Within hybrid DFT (HSE06), CsRbPb2As2 (cesium rubidium lead arsenide) (P3m1) is found to have a calculated least direct gap of 0.87 eV, a calculated band gap with spin-orbit coupling of 0.44 eV and a calculated least direct gap with spin-orbit coupling of 0.51 eV.
Within DFT (r2SCAN), LaPtAs (lanthanum platinum arsenide) (I4_1md) is found to have a colour CIELAB (L*) of 70, a colour CIELAB (a*) of -3, a colour CIELAB (b*) of 3 and a colour CIELAB (C*) of 4.
Within r²SCAN+rVV10, 1T-TiTe2 (P-3m1) is found to have a states at the Fermi level of 0.42 per eV per atom.
Within DFT (r2SCAN), RuOF (P4_12_12) is found to have a states at the Fermi level of 0.024 per eV per atom.